DFT results

| formula | symmetry | system | method | remark | E_vac − EF [eV] |
|---|---|---|---|---|---|
| UPdSn(10-10) slab | P6_3/mmc | 17.0-Å-thick slab | DFT-PBEsol | - | 4.7 |
| ScAl2 | P63/mmc | (10-10) surface, 9.2 Å film | DFT-PBEsol | - | 3.7 |
| Ti3NbFe2(110) slab | P4/mmm | 4.1-Å-thick slab | DFT-PBEsol | - | 4.1 |
| ScTiPd2(110) slab | P4/mmm | 6.7-Å-thick slab | DFT-HSE06 | - | 3.8 |
| TiPtSi2 | Pmn21 | (010) surface, 16.7 Å film | DFT-PBEsol | - | 4.0 |
| Ti4Mo3 | C2/m | (100) surface, 9.5 Å film | r²SCAN+SOC | - | 3.6 |
| RuB2 | Pmmn | (110) surface, 4.9 Å film | MS0 | - | 5.2 |
| Sc2HfPd3Ge3(110) slab | Amm2 | 5.5-Å-thick slab | DFT-r2SCAN | - | 3.9 |
| Ag2Cu(001) slab | P4/nmm | 11.1-Å-thick slab | DFT (LDA) | - | 4.7 |
| Ru5RhPt2(11-20) slab | P3m1 | 5.4-Å-thick slab | DFT-HSE06 | - | 4.8 |
| La5Ga2 | Ibam | (100) surface, 7.9 Å film | HSE12s | - | 3.5 |
| Pt2Ni3Al5(110) slab | P4/mmm | 8.3-Å-thick slab | DFT-r2SCAN | - | 4.9 |
| Pd3PtGe2(001) slab | C2/c | 5.7-Å-thick slab | DFT-PBEsol | doubtful: this method may have relaxed the cell to another structure than the given one | 4.7 |
| BaAuGa2 | Cmcm | (001) surface, 3.6 Å film | DFT-HSE06 | - | 3.5 |
| SrLaPt2As2(11-20) slab | P-3m1 | 6.4-Å-thick slab | DFT-PBEsol | - | 3.9 |
| Hf6Zr2Ti2Se19Cl | - | sheet | DFT-r2SCAN | - | 5.1 |
| La3B2N4 | - | (100) film, thickness ~7 Å, Y replacing the outermost La atoms | DFT-HSE06 | - | 3.1 |
| Ti5Ru3 | - | (110) film, thickness ~9 Å, Ni replacing the outermost Ru atoms | SOGGA | - | 4.0 |
| Na2TcI6 | R-3 | sheet, 1L | rVV10 | - | 5.8 |
| Ba3Pd2Cu2(010) slab | C2/m | 6.6-Å-thick slab | DFT-HSE06 | - | 2.7 |
| Zr2CoNi(010) slab | P2_1/m | 8.0-Å-thick slab | vdW-DF3-opt1 | - | 4.2 |
| Y5SnS4 | I4/m | (100) surface, 13.3 Å film | DFT-PBEsol | - | 3.0 |
| CaNiO3(11-20) slab | R-3c | 8.0-Å-thick slab | BEEF-vdW | - | 6.5 |
| Nb5Te4(101) slab | I4/m | 13.7-Å-thick slab | DFT-PBEsol | - | 3.9 |